Calculations on In$_{6}$Ga$_{6}$TeS$_{2}$Se$_{9}$ (space group P31m) with PBE+D3 (remark: doubtful: it includes the strain energy of another functional's geometry) yield a formation energy of -0.55 eV per atom. With DFT (LDA), we obtain for ZnSiN$_{2}$ (space group P2$_{1}$/c) (remark: doubtful: it includes the strain energy of another functional's geometry) a formation energy of -1.21 eV per atom. With PET-OMAD-S (machine-learned potential), we obtain for GaBAl6N8 (space group Pm) a formation energy of -1.25 eV per atom. With DFT-r2SCAN, we obtain for scandium indium aluminum nitride (Sc$_{3}$InAlN$_{5}$) (space group R3m) (remark: doubtful: it includes the strain energy of another functional's geometry) a formation energy of -1.54 eV per atom. With DFT-PBEsol, we obtain for W$_{3}$Mo$_{2}$ intermetallic (space group Fmmm) (remark: doubtful: it includes the strain energy of another functional's geometry) a formation energy of 0.01 eV per atom. With DFT-r2SCAN, we obtain for CuAl2-type Zr$_{2}$Rh a formation energy of -0.60 eV per atom. With DFT-PBE, we obtain for BaSrZrPbO$_{6}$ (space group F$\bar{4}$3m) (remark: doubtful: it includes the strain energy of another functional's geometry) a formation energy of -2.42 eV per atom. With PET-OMat-S (machine-learned potential), we obtain for manganese cobalt iridium silicide (Mn$_{2}$CoIrSi$_{2}$) (space group Pmc2$_{1}$) a formation energy of -0.50 eV per atom. With r²SCAN+D3(BJ), we obtain for AlInGa2O6 (space group Cm) (remark: doubtful: it includes the strain energy of another functional's geometry) a formation energy of -2.28 eV per atom. Calculations on Hf$_{5}$ZrN$_{6}$O$_{3}$ (space group Cm) with DFT-r2SCAN (remark: doubtful: it includes the strain energy of another functional's geometry) yield a formation energy of -2.46 eV per atom. With DFT-PBEsol, we obtain for titanium nickel germanide (TiNiGe$_{2}$) (space group Pmn2$_{1}$) a formation energy of -0.39 eV per atom. Calculations on Pb$_{5}$Se$_{4}$Te (space group C2/m) with DFT-PBEsol yield a formation energy of -0.50 eV per atom. Calculations on β-InSe (space group P63/mmc) with r²SCAN+D3(BJ) yield a formation energy of -0.67 eV per atom. As measured, InSe (phase not stated) has a formation enthalpy of -118 kJ/mol, or -0.6115 eV/atom (298.15 K). With DFT-PBE, we obtain for LuNi$_{2}$B$_{2}$C (space group I4/mmm) a formation energy of -0.51 eV per atom. With DFT-PBE, we obtain for tantalum niobium oxide (TaNbO$_{5}$) (space group C2/m) (remark: doubtful: it includes the strain energy of another functional's geometry) a formation energy of -2.67 eV per atom. With DFT (LDA), we obtain for GaAlAsSb (space group Pm) (remark: doubtful: it includes the strain energy of another functional's geometry) a formation energy of -0.24 eV per atom. Calculations on GeCSi$_{10}$ (space group Cm) with DFT-r2SCAN (remark: doubtful: it includes the strain energy of another functional's geometry) yield a formation energy of 0.10 eV per atom. Calculations on sodium cadmium chloride (Na$_{6}$CdCl$_{8}$) (space group Fm$\bar{3}$m) with PBEsol+D3(BJ) yield a formation energy of -1.94 eV per atom. With PET-OMat-S (machine-learned potential), we obtain for Hf$_{3}$Zr intermetallic (space group P$\bar{6}$m2) a formation energy of 0.00 eV per atom. With DFT-PBEsol, we obtain for scandium gallium oxide (Sc$_{3}$GaO$_{6}$) (space group R$\bar{3}$) a formation energy of -3.13 eV per atom. Calculations on Hg2STe (space group R3m) with PBE+D3 (remark: doubtful: it includes the strain energy of another functional's geometry) yield a formation energy of -0.08 eV per atom. Calculations on TlInHfZrO$_{6}$ (space group Cm) with MACE-MPA-0 (machine-learned potential) yield a formation energy of -2.45 eV per atom. With DFT-PBEsol, we obtain for Au$_{2}$Ag$_{7}$In$_{2}$Sn intermetallic (space group Amm2) a formation energy of 0.02 eV per atom. With MACE-MPA-0 (machine-learned potential), we obtain for copper silver oxide (CuAg$_{3}$O$_{2}$) (space group R$\bar{3}$m) a formation energy of -0.27 eV per atom. With DFT-PBEsol, we obtain for alpha-Si$_{3}$N$_{4}$ (remark: doubtful: it includes the strain energy of another functional's geometry) a formation energy of -1.17 eV per atom. Experimentally, it has a formation enthalpy of -828.9 kJ/mol (α). With DFT-r2SCAN, we obtain for BaSrScTaO$_{6}$ (space group F$\bar{4}$3m) a formation energy of -3.51 eV per atom. Calculations on Sr2HfRuO6 (space group I4/m) with BLYP (remark: doubtful: it includes the strain energy of another functional's geometry) yield a formation energy of -2.72 eV per atom. Calculations on rock-salt ZrN (space group Fm-3m) with DFT-PBE (remark: doubtful: it includes the strain energy of another functional's geometry) yield a formation energy of -1.76 eV per atom. As measured, ZrN (Fm-3m) has a formation enthalpy of -366 kJ/mol, or -1.9 eV/atom (cubic). Calculations on a two-dimensional structure of 3R-MoSe$_{2}$ (space group R3m) (1 layer thick) with PBE+D3(BJ) yield a formation energy of -0.58 eV per atom. With WC, we obtain for In2CO (space group R3m) (remark: doubtful: it includes the strain energy of another functional's geometry) a formation energy of -0.06 eV per atom. Calculations on potassium thallium chloride (KTlCl$_{2}$) (space group P$\bar{3}$m1) with DFT-PBEsol yield a formation energy of -1.46 eV per atom. With PBEsol+D3(BJ), we obtain for barium strontium sulfide (BaSr$_{3}$S$_{6}$) (space group Imm2) a formation energy of -1.98 eV per atom.